Simulation summary

Q: What does r²SCAN+rVV10 give for the reaction P-O + H2 → P-H + H-O of one molecule with one P-O bond in phosphosilicate glass (PSG) with P:Si = 1:8 (Si32P4O74 model) (at one 1.58 Å bond picked for a low transition state, with the attacked P bonded to 4 O, and the leaving O to 1 P and 1 Si at an angle of 143° to the bond, with the molecule beside it, before it reacts) (remark: the glass is a bond-switching model)?
A: The atoms-in-molecules (AIM) charge on the P undergoing attack is 3.77 e, the Bader charge on the leaving O atom is -1.60 e, the q_Bader(attacking H of the molecule) is -0.05 e and the partial charge (Bader) on the transferred H is 0.05 e.